Calculated properties

H_O in a-SnZnO (Sn:Zn = 1:1) (charge +1, with H bonded to Sn at 1.72 Å, and 2.46 Å from the nearest O) was studied in DFT-r2SCAN (remark: a learned potential made the glass; this method's wavenumbers just missed their lab check), where its highest H vibrational frequency in the harmonic approximation equals 1833 cm-1 and its net Bader charge of H equals -0.32 e. Within DFT-r2SCAN, H_O in a-InMgO (In:Mg = 5:1) (charge +1, with H bonded to In at 1.87 Å, In at 1.93 Å, and 2.72 Å from the nearest O) (remark: a learned potential made the glass; this method's wavenumbers just missed their lab check) is found to have a highest H vibrational frequency in the harmonic approximation of 1581 cm-1 and a net Bader charge of H of -0.47 e. interstitial hydrogen in amorphous SnO2 (charge -1, with H bonded to Sn at 1.70 Å, and 2.29 Å from the nearest O) was studied in DFT-r2SCAN (remark: a learned potential made the glass; this method's wavenumbers just missed their lab check), where its highest H vibrational frequency in the harmonic approximation equals 1961 cm-1 and its net Bader charge of H equals -0.26 e. Within DFT-r2SCAN, interstitial H in amorphous In-Si-Zn-O with an In:Si:Zn atomic ratio of 3:1:2 (charge -1, with H bonded to Zn at 1.65 Å, In at 1.79 Å, and 2.40 Å from the nearest O) (remark: a learned potential made the glass; this method's wavenumbers just missed their lab check) is found to have a highest H vibrational frequency in the harmonic approximation of 1885 cm-1 and a net Bader charge of H of -0.43 e. Within DFT-r2SCAN, interstitial H in amorphous In-Zn oxide (In:Zn = 5:1) (charge -1, with H bonded to In at 1.79 Å, In at 2.24 Å, and 2.31 Å from the nearest O) (remark: a learned potential made the glass; this method's wavenumbers just missed their lab check) is found to have a highest H vibrational frequency in the harmonic approximation of 1529 cm-1 and a net Bader charge of H of -0.41 e. interstitial H in amorphous In2O3 (in cells of 150 atoms) (charge -1, with H bonded to In at 1.86 Å, In at 1.89 Å, and 2.47 Å from the nearest O) was studied in DFT-r2SCAN (remark: a learned potential made the glass; this method's wavenumbers just missed their lab check), where its highest H vibrational frequency in the harmonic approximation equals 1627 cm-1 and its net Bader charge of H equals -0.47 e. interstitial H in amorphous In-Ga-Sn oxide (In:Ga:Sn = 1:1:1) (charge -1, with H bonded to Sn at 1.84 Å, Ga at 1.93 Å, and 2.38 Å from the nearest O) was studied in DFT-r2SCAN (remark: a learned potential made the glass; this method's wavenumbers just missed their lab check), where its highest H vibrational frequency in the harmonic approximation equals 1506 cm-1 and its net Bader charge of H equals -0.44 e. Within DFT-r2SCAN, interstitial H in amorphous In-Sn-Zn oxide (In:Sn:Zn = 4:1:1) (charge -1, with H bonded to In at 1.86 Å, In at 2.03 Å, and 2.56 Å from the nearest O) (remark: a learned potential made the glass; this method's wavenumbers just missed their lab check) is found to have a highest H vibrational frequency in the harmonic approximation of 1380 cm-1 and a net Bader charge of H of -0.45 e. Within DFT-r2SCAN, H_O in a-GaSnO (Ga:Sn = 1:1) (charge -1, with H bonded to Sn at 1.70 Å, Ga at 2.13 Å, and 2.71 Å from the nearest O) (remark: a learned potential made the glass; this method's wavenumbers just missed their lab check) is found to have a highest H vibrational frequency in the harmonic approximation of 1916 cm-1 and a net Bader charge of H of -0.35 e. H_O in a-InTiO (In:Ti = 5:1) (charge -1, with H bonded to In at 1.95 Å, In at 2.39 Å, and 2.69 Å from the nearest O) was studied in DFT-r2SCAN (remark: a learned potential made the glass; this method's wavenumbers just missed their lab check), where its highest H vibrational frequency in the harmonic approximation equals 1114 cm-1 and its net Bader charge of H equals -0.51 e.